| Formula | Symmetry | Case | Method | Remark | Result |
|---|---|---|---|---|---|
| indium gallium oxide (amorphous, 1 In per 2 Ga) | - | In atom (bonded to 5 O at 2.05 to 2.19 Å), defect-free, quenched sample 4 | r²SCAN with semicore states | such values missed their lab check, which had only other elements; a learned potential made the glass | quadrupole coupling C_Q of ¹¹⁵In 180 MHz |
| HfO2(001) (monoclinic phase, bare surface) | - | etch step Br2(g) → Br (on 1 Hf and 1 O) + Br (on 2 Hf), with the surface's Hf-O formed, and Hf-O parted (Br2 breaking its Br-Br bond), 1.06 nm² cell | HSE06-D3(BJ)//r²SCAN+rVV10 | not checked against measurements; a higher saddle may lie on the way; the saddle covers only a later part of the step; the surface is metastable, as it has a lower form | activation barrier (from the adsorbed state) 0.37 eV; transition-state energy (relative to the separated reactants) -1.24 eV |
| aqueous Ti–N bond cleavage by H2O in TiF3-NHTi(OH)3 (oxidized Ti nitride surface cluster) | - | 3 further explicit waters, in pure water, hydrolysis | ωB97M-V/C-PCM//B3LYP-D4 | this method missed its lab check; includes the metal's uptake of water; the metal may hold too few waters; forms with a further bridge, which can be much lower, were left out | Gibbs energy of the reactant complex relative to the separated reactants (25 °C) -93.5 kJ/mol; Gibbs energy of the transition state relative to the separated reactants (Ti-N breaks, 25 °C) -62.4 kJ/mol; Gibbs energy of the product complex relative to the separated reactants (25 °C) -151.4 kJ/mol |
| clean Ge(001)-2×1 | - | band of the antisymmetric Si-Cl stretch of Cl bonded to Si (mixed with the bend of GeH bonded to three Ge; 2 modes per cell) at the reacting site after the step SiH2Cl2(g) → SiHCl2* + H* (at the two atoms of one dimer (bare Ge and bare Ge)), 2.6 nm² cell | r²SCAN+rVV10 | the product may have lower forms | harmonic wavenumber (intensity-weighted mean) 561 cm-1; harmonic wavenumber with D in place of H 453 cm-1 |
| dissociation of Si3H8* into SiH3SiH2SiH2* and H* on the Si-terminated HfSi(210) surface (lattice parameters b < c < a) | - | - | harmonic transition-state theory on optB88-vdW//rev-vdW-DF2 | the same calculation in rev-vdW-DF2 missed its lab check on barriers; an adsorbate has partly split | log10 of the forward rate constant in s⁻¹ (200 °C) 10.8; log10 of the forward rate constant in s⁻¹ (300 °C) 11.3; log10 of the forward rate constant in s⁻¹ (400 °C) 11.6; log10 of the backward rate constant in s⁻¹ (300 °C, per site at unit coverages) 9.1 |
| SiC | F-43m | S on Si's site at the intrinsic stacking fault on (111), charge 0, relative to its site in the bulk | HSE06 on r²SCAN geometries (VASP) | not checked against measurements; a lower structure may be missing | site energy (0.3 Å from the fault's middle towards the cation face, in hexagonal stacking) 0.001 eV; site energy (2.2 Å from the fault's middle towards the anion face, in hexagonal stacking) 0.093 eV; site energy (4.7 Å from the fault's middle towards the anion face, in cubic stacking) 0.016 eV |
| the gas-phase ligand exchange Ti(N(CH3)2)3Cp + Si2H6 → TiH(N(CH3)2)2Cp + CH3N(CH3)SiH2SiH3 | - | - | ωB97M-V//ωB97X-D3(BJ) | not checked against measurements | activation enthalpy at 298 K (from separated reactants, singlet path) 48.5 kJ/mol |
| interstitial H in amorphous Ga-Sn oxide (Ga:Sn = 1:1) | - | - | DFT-r2SCAN | a learned potential made the glass; not checked against measurements; the RPA puts such levels lower in energy; some of its traps are shallow in r2SCAN, and may ionise in a larger cell | standard deviation over sites of the transition level (+1/-1) 0.20 eV; standard deviation over sites of the transition level (+1/-1, after any downhill hop at each charge) 0.20 eV |
| Nb2O5 (amorphous) | - | reaction Nb-O + HBr → Nb-Br + H-O of one molecule with one Nb-O bond, at one 1.94 Å bond picked as typical, with the attacked Nb bonded to 7 O, and the leaving O to 2 Nb at an angle of 166° to the bond, at the transition state | r²SCAN+rVV10 | a learned potential made the glass; the attacked bond doesn't fully break | Bader charge of the attacked Nb 2.80 e; Bader charge of the leaving O -1.11 e; Bader charge of the molecule's Br -0.13 e; Bader charge of the transferred H 0.23 e |
| [Pt(C2H6NO)(OH)3(H2O)] dissolved in water | - | octahedral, singlet, ligand bound by 1 alcohol O and 1 amine N; ligand, in any protonation state: ethanolamine | B3LYP-D4/C-PCM with 12 explicit outer waters | - | mean bond length from Pt to the ligand's alcohol O 1.985 Å; mean bond length from Pt to the ligand's amine N 2.062 Å; mean bond length from Pt to hydroxide 2.024 Å; mean bond length from Pt to water 2.091 Å; number of hydrogen bonds donated to the outer waters 6; number of hydrogen bonds accepted from the outer waters 7 |
| reaction Ni(CO)4* → Ni(CO)3* + CO* on the Al/Ni termination of NiAl(110) precovered by C2H5 at 4.3 per nm² | - | 0.94 nm² cell | optB88-vdW//rev-vdW-DF2 | the same calculation in rev-vdW-DF2 missed its lab check on clean surfaces' barriers; the layer rearranges into a higher form than its reference, and a lower one may exist | activation barrier from the adsorbed reactant 0.13 eV |
| non-crystalline In–Ga–Zn oxide with [In]:[Ga]:[Zn] = 2:1:1 | - | Ga atom (bonded to 4 O; 3.25 Å from the defect) at an O vacancy with one H 3.1 Å away (charge -1; as H on metal; the missing O was bonded to 1 Ga and 2 Zn; the metals nearest to the vacant site are Zn at 1.6 Å, Ga at 1.6 Å, Zn at 2.2 Å, Zn at 2.6 Å and In at 3.3 Å) | DFT-r2SCAN | not checked against measurements; a learned potential made the glass; the structure isn't a minimum in HSE06; it may ionize in a larger cell; metals trap two of the electrons, and in HSE06 such forms are almost never as stable as charge +1; without the cell's charged background, about 0.2 eV higher per unit of positive charge; with the core hole its sign may differ | initial-state Ga 1s binding-energy shift (relative to its element's mean in the defect-free film) -0.18 eV; initial-state Ga 1s binding-energy shift (relative to the same atom without the defect) 0.06 eV |
| Th diffusion along the Σ5(310)[001] STGB in fcc Ir | - | - | DFT-r2SCAN | this method missed its lab check | migration barrier of the pair of substitutional Th and a vacancy on Ir sites (along [001]) 3.39 eV; migration barrier of the pair of substitutional Th and a vacancy on Ir sites (along [1-30]) 3.10 eV; migration barrier of the Th interstitial or interstitialcy (along [001]) 3.32 eV; migration barrier of the Th interstitial or interstitialcy (along [1-30]) 3.59 eV |
| the aqueous half-reaction [NiF(H2O)5]²⁺ + e⁻ ⇌ [NiF(H2O)5]⁺ | - | - | PBE0-D3(BJ)/SMD//B3LYP-D4 with 12 explicit outer waters | the method's mean absolute error on like measurements is 0.19 V; a species may have a lower form | standard reduction potential vs SHE 2.73 V |
| wurtzite ZnO | P6_3mc | complex of substitutional Cu on the Zn site and the O vacancy, net spin 1 μB at charge +2 and 0 μB at charge +1 | DD-r²SCAN + one-dimensional multiphonon theory with HSE06 coupling | such values missed their lab check badly, and real capture can be far faster | direct multiphonon capture cross-section at 300 K (electron capture at charge +2) 7.2e-14 cm² |
| V_O + 1H defect complex in low-density a-InGaZnO4, ρ = 4.75 g cm⁻³ | - | mean over 3 sites with 1 In + 1 Ga + 1 Zn around the site | DFT-HSE06 | a learned potential made the glass; not checked against measurements | reaction energy per H of filling the vacancy from H2 gas (negative if favourable) (charge 0 when empty and +1 when filled, Fermi level at the conduction band minimum) 0.22 eV; reaction energy per H of filling the vacancy from H2 gas (negative if favourable) (charge +2 when empty and +1 when filled, Fermi level at the conduction band minimum) -0.99 eV |
| tetragonal TaAl3 | I4/mmm | D022 structure, in compression along [100], other stresses relaxed | DFT-r2SCAN | - | transverse strain (perpendicular to the load and to [010], at 11% compressive strain) 2.6 %; transverse strain (perpendicular to the load and to [010], at 11.6% compressive strain) 2.8 %; transverse strain (perpendicular to the load and to [010], at 12% compressive strain) 3.0 %; transverse strain (perpendicular to the load and to [010], at 12.5% compressive strain) 3.2 %; transverse strain (perpendicular to the load and to [010], at 13% compressive strain) 3.4 %; transverse strain (perpendicular to the load and to [010], at 14% compressive strain) 4.0 % |
| oxygen loss from adsorbed MoO2I2 (MoO2I2* → MoOI2* + O*) on the Mo/Si-terminated (110) slab of tetragonal MoSi2 | - | - | RPBE//rev-vdW-DF2 | it probably has a faster way to split; no saddle, as the path falls straight to the products | energy of the proposed path's top above the adsorbed reactant 0.10 eV; energy of the proposed path's top relative to the gas-phase reactant -2.37 eV |
| perovskite BaTiO3 with 1 Zn for Ba in 8 formula units | - | stress-free, space group P4mm, pseudocubic axes a ≤ b ≤ c | DFT (LDA) | not checked against measurements; the cell is polar, so this may be a frozen ferroelectric's response; includes local shifts around the defects | ionic polarization from formal charges 33.6 μC/cm² |
| reaction SiHCl3* → SiHCl2* + Cl* on Si-terminated MnP-type RhSi(011) (axes b < a < c) precovered with 3.8 CH2CHCH2 per nm² | - | 1.58 nm² cell | harmonic transition-state theory on r²SCAN+rVV10//rev-vdW-DF2 | the same calculation in rev-vdW-DF2 missed its lab check on clean surfaces' barriers; the layer has a lower arrangement that the search missed; the layer rearranges into a higher form than its reference, and a lower one may exist; the saddle is mainly another motion than the bond's breaking; may be too fast, as any rise to the separated fragments isn't counted; further bonds break past the saddle | log10 of the forward rate constant in s⁻¹ (200 °C) 6.2; log10 of the forward rate constant in s⁻¹ (300 °C) 7.2; log10 of the forward rate constant in s⁻¹ (400 °C) 7.9 |
| non-crystalline In–Ga–Zn oxide with [In]:[Ga]:[Zn] = 1:4:1 | - | Ga atom (bonded to 4 O; 3.06 Å from the defect) at an O vacancy (charge +2; the missing O was bonded to 2 In and 1 Ga; nearest metals In at 2.3 Å, Ga at 2.7 Å, In at 2.8 Å, Ga at 3.1 Å and Ga at 3.3 Å) | DFT-r2SCAN | not checked against measurements; a learned potential made the glass; without the cell's charged background, about 0.2 eV higher per unit of positive charge; with the core hole its sign may differ | initial-state Ga 1s binding-energy shift (relative to its element's mean in the defect-free film) 0.13 eV; initial-state Ga 1s binding-energy shift (relative to the same atom without the defect) 0.19 eV |
| a shorted capacitor of polar (Pca21) HfO2 (001) between W(110) electrodes | - | 8 cation planes thick, bcc W strained to fit the film, abrupt single-domain model, polarization counted from cubic fluorite, with 1/2 O added and 1/2 H added for each outermost cation at its top interface, polarized toward the top interface | PBEsol with a finer k-mesh on r²SCAN+rVV10 geometries | not checked against measurements; includes any change in the interface's reconstruction | energy change from the stoichiometric interface (relative to O2 and H2 at 0 K, uncorrected) -4.35 eV per OH added |
| interstitial H in amorphous In-Ga-Zn oxide (In:Ga:Zn = 3:1:2) | - | 168-atom sample no. 2 | HSE06 (relaxed in HSE06) + transition-state theory with r²SCAN prefactors | a learned potential made the glass; the activation energy is too high, to judge by measurements | activation energy of the defect's diffusivity (charge +1, 100 to 400 °C) 1.40 eV; log10 of the diffusivity's Arrhenius prefactor in cm²/s (charge +1, 100 to 400 °C) -1.4 |
| cubic BAs | F-43m | Cr migration by the interstitial mechanism, path: the lowest for long-range travel, charge +1 | DFT-HSE06 | not checked against measurements | lowest principal value of the saddle's elastic dipole less the ground state's orientation average (positive if it expands the crystal) -4.1 eV; middle principal value of the saddle's elastic dipole less the ground state's orientation average (positive if it expands the crystal) 8.2 eV; highest principal value of the saddle's elastic dipole less the ground state's orientation average (positive if it expands the crystal) 8.2 eV |
| La- and H-doped o-HfO2 (Pca2₁), La on 3.12% of cation sites and H on 1.56% of anion sites | - | stress-free, one quasi-random Hf31LaO63H cell, uniform polarization reversal with the polar and spacer layers swapping roles | r²SCAN+rVV10 | this method missed its lab check; another path to the same state is lower; real films switch at far lower fields | intrinsic coercive field from the path's steepest slope (forward) 16.7 MV/cm; intrinsic coercive field from the path's steepest slope (backward) 14.8 MV/cm |
| outward migration of Cl at the Si-terminated (021) surface of C49-TiSi2 | - | axes a < c < b, 1.2 Cl atoms/nm², from its most stable site up to 2.37 Å deep to that on the surface | BEEF-vdW on rescaled rev-vdW-DF2 geometries | not checked against measurements; the real surface would probably be partly covered by its own adatoms; metastable, as a structure with a displaced host atom lies over 1 eV lower; the saddle leads to a state with a displaced host atom; not the effective barrier, as the route passes a lower minimum that would trap the atom | energy of the saddle point relative to the starting site (without zero-point energy) 0.03 eV |
| transition state for the gas-phase protolysis reaction GeH3I + HI → GeH2I2 + H2 | - | singlet path | ωB97X-D3(BJ) | - | H-H distance (forming bond) 0.88 Å; H-H Mayer bond order (forming bond) 0.51 |
| ligand-exchange pathway from MoCl4 + GeH4 to MoHCl3 + GeH3Cl in the gas phase | - | - | CCSD(T)//ωB97X-D3(BJ) | not checked against measurements | reaction enthalpy at 298 K 38.0 kJ/mol |
| 2H-WSe2:Mn (P63/mmc, [Mn] = 6.7×10²⁰ cm⁻³, 4.17% of W sites) | - | bulk layered crystal, periodic array of neutral dopants, at the undoped r2SCAN+rVV10 lattice, site symmetry mm2, no spin-orbit coupling | r²SCAN on r²SCAN+rVV10 geometries | not checked against measurements; another form is close in energy, and other methods may prefer it | shift of the conduction band edge on doping (aligned at the host's cores) 0.047 eV; spectral weight kept by the conduction band edge 83 %; share of the conduction band edge on Mn 2.0 %; spin splitting of the conduction band edge (minority minus majority) -0.070 eV |
| bare Rh(111) | - | C atom (in CO; bonded to O, and to 3 Rh of the surface) of reacted Cr(CO)6 (split into C4CrO4 (on Rh) and 2 × CO (on Rh)), coverage 1.01 per nm² | RPBE ΔSCF on r²SCAN+rVV10 geometries | not checked against measurements; other products may be lower | core-level C 1s binding-energy shift (relative to C bonded to O and Cr in gaseous Cr(CO)6, after adding the adsorbate-free surface's work function) -3.05 eV |
| formation of Re(N(CH3)2)Cl4 and SiH3Cl from ReCl5 and SiH3N(CH3)2 by gas-phase ligand exchange | - | - | transition-state theory with Eckart tunneling on r²SCAN-D4//ωB97X-D3(BJ) | not checked against measurements; overstated, as the saddle lies below the reactants; strong spin-orbit coupling is left out | log10 of the rate constant in cm³ molecule⁻¹ s⁻¹ (100 °C, high-pressure limit) -15.8; log10 of the rate constant in cm³ molecule⁻¹ s⁻¹ (200 °C, high-pressure limit) -15.9; log10 of the rate constant in cm³ molecule⁻¹ s⁻¹ (300 °C, high-pressure limit) -15.9; log10 of the rate constant in cm³ molecule⁻¹ s⁻¹ (400 °C, high-pressure limit) -15.9 |
| pristine nickel (111) substrate | - | Cl atom (in ClMoO2; bonded to Mo) of the adsorbed product of the step MoO2Cl2 → MoO2Cl* + Cl*, coverage 1.20 per nm² | r²SCAN ΔSCF on r²SCAN+rVV10 geometries | its lab check passed, but had no case like this; the product may have lower forms | core-level Cl 2p3/2 binding energy (from the Fermi level, calibrated to one measured line) 198.47 eV |